Computed values

formula  symmetry  case  method  remark  isotropic ¹⁷⁷Hf hyperfine coupling a [MHz]  axial ¹⁷⁷Hf hyperfine coupling b (A∥ = a + 2b) [MHz]
monoclinic HfO2  P21/c  Zr on Hf's site next to interstitial O, charge -1, spin 1/2, about C1 symmetry, nucleus: Hf with 8 O at 2.05 to 2.32 Å, 2.18 Å from the atom with the most spin  DD-PBE0 on HSE06 geometries  this charge is never the stable one; the isotropic part lacks core polarization  -20.5  -0.66